We ran r²SCAN on tetragonal Nb<sub>2</sub>Fe<sub>6</sub>B (space group I4/mmm) and found that its unscreened plasma frequency is 2.33 eV, its Fermi velocity v<sub>F</sub> (rms) is 1.82 ×10⁵ m/s, its ρλ is 18.1 ×10⁻¹⁶ Ω m², its minimum unscreened plasma frequency is 2.31 eV, its maximum plasma energy ħω_p is 2.35 eV and its resistivity × MFP along the best axis is 17.5 ×10⁻¹⁶ Ω m².
When tetragonal Pd<sub>2</sub>ZnAl (space group P4/mmm) is calculated with r²SCAN, the unscreened plasma frequency is 7.45 eV, the Fermi velocity v<sub>F</sub> (rms) is 9.43 ×10⁵ m/s, the ρλ is 8.55 ×10⁻¹⁶ Ω m², the minimum unscreened plasma frequency is 7.28 eV, the maximum plasma energy ħω_p is 7.77 eV and the resistivity × MFP along the best axis is 8.44 ×10⁻¹⁶ Ω m².
When tetragonal Ba<sub>2</sub>MgGa<sub>3</sub>Sn<sub>4</sub> (space group P-4m2) is calculated with r²SCAN, the unscreened plasma frequency is 4.60 eV, the Fermi velocity v<sub>F</sub> (rms) is 9.07 ×10⁵ m/s, the ρλ is 23.5 ×10⁻¹⁶ Ω m², the minimum unscreened plasma frequency is 1.13 eV, the maximum plasma energy ħω_p is 5.58 eV and the resistivity × MFP along the best axis is 16.4 ×10⁻¹⁶ Ω m².
We ran r²SCAN on cubic Mn<sub>2</sub>TiGe (space group Fm-3m) and found that its unscreened plasma frequency is 4.18 eV, its Fermi velocity v<sub>F</sub> (rms) is 4.03 ×10⁵ m/s, its ρλ is 12.3 ×10⁻¹⁶ Ω m² and its spin polarization P of the electric current is 35 %.